PBEsol run on orthorhombic RhPtCo2 (Cmmm) finished: net magnetization = 1.24 μB per atom